Computed values

Q: What does the study of a defect in DD-RSH-CAM (with r2SCAN+rVV10's lattice and size correction) give for a copper dopant on a magnesium site in monoclinic Mg3Se2S [Cc, no. 9]?
A: The donor ionisation energy EC − ED calculated with DD-RSH-CAM is 4.18 eV, the DD-RSH-CAM acceptor ionisation energy of the defect, measured from the valence band edge is 3.02 eV and the depth of the deepest CTL from the closest band edge (DD-RSH-CAM functional) is 1.78 eV.

Q: What does DFT-r2SCAN give for tetragonal Zr4MnCu(100) [P4/mcc, no. 124]?
A: The r²SCAN adsorption energy of F is -2.78 eV.

Q: What does r2SCAN (on a learned potential's structures, which DFT didn't relax again where its forces were small, with any size correction from that potential's own relaxations) give for monoclinic SmTaO4 [P2/c, no. 13]?
A: The Em (Cu_i, lowest-barrier path) is 0.339 eV.

Task: estimate the DFT-r2SCAN result for Magnéli phase V4O7.
Answer: D_calc 4.76 g/cc, signed distance to the hull of all other phases (positive above) -4 meV per atom, E_coh per atom 6.18 eV per atom and Fermi-level density of states 0.33 per eV per atom
In the lab, it shows a cohesive energy of 6.0567 eV per atom (triclinic, 0 K).

Q: What does r2SCANh give for tetragonal MgBe7Cd8Sn16P32 [P-4, no. 81]?
A: The magnetization M is 0.00 μB/atom.

Q: What does r2SCAN+rVV10 give for monoclinic Ba5SiO4Br6 [C2/c, no. 15]?
A: The E_form is -2.90 eV per atom.

Task: estimate the DFT-r2SCAN result for orthorhombic ScTi2VC3N [Amm2, no. 38].
Answer: D_calc 4.96 g/cc, signed distance to the hull of all other phases (positive above) 139 meV per atom, E_coh per atom 6.76 eV per atom and Fermi-level density of states 0.29 per eV per atom

Q: What does DFT-r2SCAN give for orthorhombic Gd11YAl20O48 [F222, no. 22]?
A: The E_form is -3.52 eV per atom.

Q: What does DFT-r2SCAN give for rhombohedral LaAgO2 [R-3m, no. 166]?
A: The compression modulus is 99 GPa.

Task: estimate the the study of doping limits (r2SCAN, against HSE06's band edges) result for monoclinic GeSiON2 [Cm, no. 8].
Answer: E_CBM − E_pin for n-type doping 1.35 eV and p-type doping limit relative to the valence band maximum 1.31 eV

Q: What does DFT-r2SCAN give for V3GeN [Cmcm]?
A: The compression modulus is 210 GPa.

Task: estimate the DFT-r2SCAN result for rhombohedral CaGa2As2 [R-3m, no. 166].
Answer: V/N 22.9 Å^3/atom

Q: What does r2SCAN+rVV10 give for hexagonal Al2CO(11-20) [P63mc, no. 186]?
A: The semilocal ionisation potential IP = E_vac − EV is 4.70 eV and the electron affinity (semilocal DFT) is 2.80 eV.

Q: What does r2SCAN+rVV10 give for orthorhombic TaTe5 [Cmcm, no. 63]?
A: The E_form is -0.18 eV per atom.

Q: What does DFT-r2SCAN give for the neutral oxygen vacancy in monoclinic ZrSi2O6 [C2/c, no. 15]?
A: The net moment change per monovacancy (ΔM_vac) is 0.00 μB.

Task: estimate the DFT-r2SCAN result for monoclinic Mn5Fe5Ga2(001) [Cm, no. 8].
Answer: surface energy per unit area 1.74 J/m2

Task: estimate the r2SCAN+rVV10 result for monoclinic Cu2ZnSiSeS3 [Cm, no. 8].
Answer: V/N 18.4 Å^3/atom

Task: estimate the DFT-r2SCAN result for SrZn2As2 [P-3m1].
Answer: D_calc 5.47 g/cc, signed distance to the hull of all other phases (positive above) -91 meV per atom and E_coh per atom 2.91 eV per atom

Q: What does r2SCAN+rVV10 give for monoclinic Cu2CdSnTeS3 [Cm, no. 8]?
A: The V/N is 22.9 Å^3/atom.

Q: What does DFT-r2SCAN give for HfZr2Bi3 [Cmcm]?
A: The V/N is 25.1 Å^3/atom.

Q: What does DFT-r2SCAN give for Ti8FeCu3 [P4/mmm]?
A: The E_form is -0.11 eV per atom.

Q: What does r2SCAN+rVV10 give for rhombohedral BiAlO3(0001) [R3c, no. 161]?
A: The surface energy per unit area is 1.49 J/m2.

Task: estimate the DFT-r2SCAN result for orthorhombic YAg7Al5 [Imm2, no. 44].
Answer: E_form -0.21 eV per atom

Task: estimate the DFT-r2SCAN result for orthorhombic CaGaO(BO3) [Ccc2, no. 37].
Answer: magnetization M 0.00 μB/atom

Q: What does DFT-r2SCAN give for monoclinic V6O13 [C2/m, no. 12]?
A: The modulus of rigidity (G) is 74 GPa and the Young's modulus E is 196 GPa.

Q: What does DFT-r2SCAN give for orthorhombic W2Si [Fddd, no. 70]?
A: The elongation of the Wulff shape is 1.05, the ECS flatness is 1.02, the proportion of the equilibrium particle surface occupied by the dominant facet type is 26 %, the Wulff-averaged surface energy is 2.749 J/m2, the nanoparticle formation energy (size 5 nm) is 0.149 eV per atom and the equilibrium morphology sphericity is 0.96.

Task: estimate the HSE06 with spin-orbit coupling where it matters, at 300 K result for orthorhombic Bi3GaO6 [Cmc21, no. 36].
Answer: conduction-band DOS effective mass from HSE06 1.22 m0

Task: estimate the DFT-r2SCAN result for the (110) surface of BaCu3Ga2 [Cmcm] (remark: on the Cu side of (110), N next to Cu, H to Ba and Cu).
Answer: r2SCAN activation energy for dissociation of adsorbed NH3 0.89 eV, dissociative adsorption barrier of gas-phase NH3 (r2SCAN) 0.22 eV and r2SCAN saddle-point energy for NH3 dissociation 0.222 eV

Task: estimate the DFT-r2SCAN result for orthorhombic La3NiIr2 [Pnma, no. 62].
Answer: magnetization M 0.00 μB/atom

Q: What does DFT-r2SCAN give for orthorhombic Ba2Sb2O7 [Imma, no. 74]?
A: The static relative permittivity is 15.4.

Q: What does DFT-r2SCAN give for the (010) surface of Mg2AsN3 [Cmc21]?
A: The surface energy per unit area is 1.51 J/m2.

Q: What does r2SCAN+rVV10 give for orthorhombic YOsB4(081) [Pbam, no. 55]?
A: The surface energy per unit area is 2.92 J/m2.